Calculated properties

cubic MgTiRuIr [F4̄3m], +2% biaxial strain in the (111) plane, other dimensions held | HSE06 (remark: without LO-TO splitting) | highest phonon wavenumber at q = 0 (without LO–TO splitting): 342 cm-1